Calculated properties

Within DD-PBE0 on HSE06 geometries, Au substituting for Si in α-quartz silicon(IV) oxide (charge +1, spin 1, about C1 symmetry, nucleus: Si with 4 O at 1.60 to 1.67 Å, 3.2 Å from the atom with the most spin, mean of 2 alike) (remark: the isotropic part lacks core polarization) is found to have a ²⁹Si Fermi contact term of 9.95 MHz and a b(²⁹Si) (A∥ = a + 2b) of -0.24 MHz. Within DD-PBE0 on HSE06 geometries, Sb on N's site in β-Si3N4 (P63/m) (charge -3, spin 1/2, on the N site with 3 Si at a mean 1.74 Å, about C1 symmetry, nucleus: Si with 3 N at 1.78 to 1.84 Å and 1 Sb at 2.49 Å, 2.49 Å from the atom with the most spin) (remark: this charge is never the stable one; the isotropic part lacks core polarization) is found to have a ²⁹Si Fermi contact term of -84.3 MHz and a b(²⁹Si) (A∥ = a + 2b) of -14.7 MHz. Within DD-PBE0 on HSE06 geometries, a Si vacancy in 4H-carborundum (P6$_3$mc, No. 186) (4H polytype, charge -3, spin 1/2, on the quasi-cubic site of Si, about Cs symmetry, nucleus: Si with 4 C at 1.84 to 1.90 Å, 1.84 Å from the atom with the most spin) (remark: the isotropic part lacks core polarization) is found to have a ²⁹Si Fermi contact term of 27.3 MHz and a b(²⁹Si) (A∥ = a + 2b) of 0.83 MHz. Within PBEsol on HSE06 geometries, In on Si's site next to interstitial O in diamond cubic Si (Fd-3m) (charge 0, spin 1/2, about Cs symmetry, nucleus: Si with 4 Si at 2.35 to 2.36 Å, 5.82 Å from the atom with the most spin) (remark: the isotropic part lacks core polarization) is found to have a ²⁹Si Fermi contact term of -13.0 MHz and a b(²⁹Si) (A∥ = a + 2b) of -4.52 MHz. Within HSE06 hybrid DFT, the complex formed by Si substituting for Ga and a Zn vacancy in monoclinic indium gallium zinc oxide (P2/m, No. 10) (Ga and Zn ordered in rows, charge 0, spin 1/2, about C1 symmetry, nucleus: Si with 4 O at 1.62 to 1.68 Å, part of the defect, 5.26 Å from the atom with the most spin) (remark: this charge is never the stable one; the isotropic part lacks core polarization) is found to have a ²⁹Si Fermi contact term of 0.03 MHz and a b(²⁹Si) (A∥ = a + 2b) of -0.11 MHz. The complex formed by Al substituting for Si and H in an interstitial position in sinoite (disilicon dinitride oxide) (charge +1, spin 1/2, about C1 symmetry, nucleus: Si with 1 O at 1.61 Å and 3 N at 1.70 to 1.77 Å, 1.77 Å from the atom with the most spin) was studied in r²SCAN on HSE06 geometries (remark: the isotropic part lacks core polarization), where its ²⁹Si Fermi contact term equals 22.2 MHz and its b(²⁹Si) (A∥ = a + 2b) equals 0.35 MHz.